the reaction RuCl2(CO)3* + BH2* → RuCl(CO)3* + BH2Cl* on Ru(0001) by harmonic transition-state theory on rev-vdW-DF2 (remark: this method missed its lab check on barriers; only an estimate, as no saddle converged) → log10(k_f/s⁻¹) at 200 °C, per site at unit coverages 7.0, log10(k_f/s⁻¹) at 300 °C, per site at unit coverages 7.9, log10(k_f/s⁻¹) at 400 °C, per site at unit coverages 8.5, base-10 logarithm of the per-site reverse rate constant in s⁻¹ at 300 °C and unit coverages 5.8
dissociation of adsorbed Mo(C6H6)2 to adsorbed Mo(C6H6) and C6H6 on the Mo(110) surface with NH preadsorbed at a coverage of 4.6 nm⁻², in-plane cell area 1.75 nm² by harmonic transition-state theory on rev-vdW-DF2 (remark: this method missed its lab check on clean surfaces' barriers; the saddle is mainly another motion than the bond's breaking; may be too fast, as any rise to the separated fragments isn't counted) → decadic logarithm of the forward rate coefficient in s⁻¹ at 200 °C 0.7, decadic logarithm of the forward rate coefficient in s⁻¹ at 300 °C 2.8, decadic logarithm of the forward rate coefficient in s⁻¹ at 400 °C 4.3